Computed values

1. Ta<sub>4</sub>OsFe<sub>2</sub>Ir [R-3m]: PBE net spin moment 0.44 μ_B/atom
2. AgAl [R-3m]: revPBE theoretical bandgap energy 0.00 eV
3. Al<sub>3</sub>InAs<sub>4</sub> [P-43m], +1% uniaxial strain parallel to [110]: GW (G0W0@PBE) theoretical smallest direct gap 1.798 eV
4. Sb<sub>2</sub>Se<sub>2</sub>Te [R-3m]: PBE+D3 (remark: without LO-TO splitting) highest optical phonon frequency at Γ 191 cm-1
5. Al<sub>2</sub>B<sub>4</sub>N<sub>5</sub>As [Amm2]: HSE06@PBE theoretical smallest direct gap 1.412 eV
6. TiNbO<sub>4</sub> [P-4m2]: PBE average volume per atom 10.6 Å^3/atom
7. manganese metagermanate [R3c], at 2.5 gigapascals: r2SCAN (remark: not the ground state) maximum site-projected spin moment 4.528 μB [experiment: MnGeO3 (orthopyroxene (enstatite type), Pbca) at ambient pressure: ordered moment = 4.04 μB (for Mn, 4.2 K, second Mn sublattice, neutron diffraction)]
8. ZrNbSi<sub>2</sub> [P2<sub>1</sub>/m]: PET-OMat-S (machine-learned potential) enthalpy of formation -0.76 eV/atom
9. Pt<sub>2</sub>SSe<sub>3</sub> [P3m1]: MACE-MPA-0 (machine-learned potential) (remark: doubtful: it includes the strain energy of another functional's geometry) total energy with respect to the P-3m1 configuration with 25% unlike-atom pairs -0.911 meV/atom
10. MnFeNi<sub>6</sub> [P4/mmm], biaxial ε<sub>∥</sub> = -2.4%, (001) plane: LDA net spin moment 1.12 μ_B/atom
11. LaAlO3 [I4/mcm], +3% shear strain between [110] and [001]: PBEsol strain energy 3.339 meV/atom, τ<sub>shear</sub> 3.966 GPa
12. GaB<sub>4</sub>N<sub>5</sub> [R3m]: r2SCAN unit-cell parameter a 2.684 Å, lattice constant c 33.28 Å, density 4.390 g/cm3, avg. NN distance r<sub>NN</sub> 1.569 Å, minimum first-shell distance around N 1.506 Å, first-shell N bond distance (max.) 1.639 Å
13. B2 cobalt aluminide, in the CoFe lattice: revPBE (remark: doubtful) average band velocity magnitude at E<sub>F</sub> 2.982 10⁵ m/s
14. 3R-MoS2 [R3m], at 4 GPa: optB88-vdW lowest ω<sub>opt</sub>(Γ) (< 0 if imaginary) 283.9 cm-1
15. Fe<sub>6</sub>AlPN<sub>2</sub> [I-42m]: PET-OMat-S (machine-learned potential) average volume per atom 10.2 Å^3/atom
16. NaAlNBr [R3m]: HSE06 theoretical bandgap energy 0.34 eV
17. Ta<sub>2</sub>WMo<sub>2</sub>C<sub>5</sub> [P3m1]: PET-OMAD-S (machine-learned potential) average volume per atom 10.6 Å^3/atom
18. Sr2ZrOsO6 [P4/mmm]: MACE-MPA-0 (machine-learned potential) Voigt–Reuss–Hill shear modulus 66.76 GPa, isotropic Young's modulus in the Voigt–Reuss–Hill (VRH) scheme 175.7 GPa, elastic stiffness coefficient c<sub>11</sub> 253.1 GPa, elastic stiffness coefficient c<sub>12</sub> 110.4 GPa, elastic stiffness coefficient c<sub>13</sub> 98.13 GPa, elastic stiffness coefficient c<sub>33</sub> 316.4 GPa
19. Al<sub>3</sub>AsSb<sub>2</sub> [Imm2]: revPBE+D3(BJ) lowest ω<sub>opt</sub>(Γ) (< 0 if imaginary) 60.44 cm-1
20. Cd<sub>5</sub>ZnSe<sub>6</sub> [P-3m1]: PBEsol density 7.079 g/cm3, avg. NN distance r<sub>NN</sub> 2.769 Å, unit-cell parameter a 3.926 Å, lattice constant c 19.35 Å, mean Zn-site bond distance (CN = 6) 2.682 Å
21. 6H-SiC [P63mc], started as P63mc: HSE06 theoretical smallest direct gap 4.161 eV [experiment: SiC (cubic, F-43m): smallest direct gap = 6.0 eV (300 K)]
22. zinc manganite [Imma], biaxial ε<sub>∥</sub> = -1%, (001) plane: PBE theoretical bandgap energy 0.00 eV [experiment: ZnMn2O4 (spinel, I41/amd): band gap = 1.7 eV (p-type)]
23. Pt<sub>2</sub>PdNiSi<sub>4</sub> [Pm]: PBE unit-cell parameter a 5.530 Å, b lattice parameter 3.524 Å, lattice constant c 5.967 Å, density 9.535 g/cm3, avg. NN distance r<sub>NN</sub> 2.395 Å, β angle of the conventional unit cell 90.29 degrees
24. YLuSi<sub>2</sub>O<sub>7</sub> [C2]: r2SCAN direction-averaged hole mass m<sub>h</sub> (harmonic mean) 2.555 m_e